When a freestanding 1.78 nm (101̄0) film of Ti [P6₃/mmc] (14 atomic layers, both faces Ti-terminated and cut 0.85 Å above the next layer, 300 K, current along [1-210]) is calculated with RPBE on rescaled r²SCAN geometries (remark: not checked against measurements; functionals differ widely on its moments), the ballistic conductance per width (Fermi level shifted by -0.2 eV) is 13.9 G₀/nm, the ballistic conductance per width (Fermi level shifted by -0.1 eV) is 14.4 G₀/nm, the ballistic conductance per width (Fermi level shifted by +0.1 eV) is 16.0 G₀/nm and the ballistic conductance per width (Fermi level shifted by +0.2 eV) is 20.2 G₀/nm.

When Sᵢ diffusion in Ni₂Si [Pnma] (at the highest saddle for diffusion along [010], S next to 6 Ni and 3 Si, host Si displaced off the lattice sites) is calculated with r²SCAN, the vibrational energy ħω of S in the fixed host (lower of two modes across the path) is 50 meV and the vibrational energy ħω of S in the fixed host (higher of two modes across the path) is 61 meV.

When the reaction AlCl3 → AlCl2* + Cl* (dissociative adsorption) on clean platinum (111) surface (1.07 nm² cell) is calculated with transition-state theory on r²SCAN+rVV10 (remark: this method missed its lab check on barriers; its electronic state is in doubt), the log10 of the rate constant of crossing the barrier in s⁻¹ (from the adsorbed state, 100 °C) is 8.1, the log10 of the rate constant of crossing the barrier in s⁻¹ (from the adsorbed state, 200 °C) is 9.1, the log10 of the rate constant of crossing the barrier in s⁻¹ (from the adsorbed state, 300 °C) is 9.8 and the log10 of the rate constant of crossing the barrier in s⁻¹ (from the adsorbed state, 400 °C) is 10.3.

When the etch step (*Ge)2GeI2 + HI(g) → (*Ge)GeI3 + *GeH (HI breaking the Ge-Ge back bond; once the site has reacted with 1 HI) on H/Ge(100)-(2×1) with H-Ge-Ge-H dimers (1.28 nm² cell) is calculated with r²SCAN+rVV10 (remark: its k-points omit Γ, so the gap may be too wide), the highest occupied level of the slab (before the step, relative to vacuum) is -5.18 eV and the lowest unoccupied level of the slab (before the step, relative to vacuum) is -3.69 eV.

When the reaction MoCp2Cl2* → MoCpCl2* + (Cp)* on Mo(110) precovered with 14.3 Al per nm² (1.75 nm² cell) is calculated with optB88-vdW//rev-vdW-DF2 (remark: the same calculation in rev-vdW-DF2 missed its lab check on clean surfaces' barriers; only an estimate, as no saddle converged), the activation barrier from the adsorbed reactant is 0.94 eV and the energy of the transition state relative to the gas-phase reactant is -0.70 eV.

When an O atom (bonded to 2 Ga and 1 Zn; 2.90 Å from the defect) at an O vacancy holding one H (charge +1; as H on metal; the missing O was bonded to 3 Ga; nearest metals Ga at 1.9 Å, Ga at 2.4 Å, Ga at 2.8 Å, Zn at 2.9 Å and Zn at 3.4 Å) in amorphous Ga-Zn oxide (Ga:Zn = 1:1) is calculated with r²SCAN (remark: not checked against measurements; a learned potential made the glass; without the cell's charged background, about 0.2 eV higher per unit of positive charge; with the core hole its sign may differ), the initial-state O 1s binding-energy shift (relative to its element's mean in the defect-free film) is -0.15 eV and the initial-state O 1s binding-energy shift (relative to the same atom without the defect) is -0.24 eV.

We ran r²SCAN ΔSCF on Ga on Si's site next to O on C's site in 4H-SiC [P63mc] (4H polytype, charge +1, on the Si site with 4 C at 1.89 to 1.90 Å and the C site with 4 Si at 1.88 to 1.90 Å, atom: Ga with 3 C at 1.94 Å and 1 O at 2.30 Å, part of the defect) (remark: such values missed their lab check, which had only other elements) and found that its core-level Ga 2p binding-energy shift (relative to Ga on Si's site at charge -1) is 1.73 eV, its initial-state part of the Ga 2p shift (relative to Ga on Si's site at charge -1) is 1.62 eV and its final-state (screening) part of the Ga 2p shift (relative to Ga on Si's site at charge -1) is 0.11 eV.

We ran ωB97M-V/SMD//B3LYP-D4 on the first transition state in the aqueous cleavage of the Si-O bond of Si(OH)3-OGe(OH)3 (a cluster model of SiGe's oxide) by F⁻ with NH4⁺ (3 further explicit waters, etchant at 1 mol/L, its parts already together, associative path; at this point: Si-F forms) and found that its Si-O Wiberg bond order (bond to the leaving group) is 0.70, its intrinsic atomic orbital charge on the central Si is 1.90 e, its intrinsic atomic orbital charge on the leaving O is -0.98 e and its Si-F Wiberg bond order (forming bond) is 0.23.